At the r2SCAN level, the (001) surface of Y6Ir2O (space group P21/c) (ending in O over 2 Y) shows a workfunction of 2.9 eV.

At the r2SCAN level, the (311) surface of Ca19Ag8N7 (space group Fm-3m, cubic) (2 Ca (out of Ca7Ag) termination above Ag, N, N, Ca5Ag (out of Ca7Ag) and 2 N) shows a workfunction of 3.0 eV.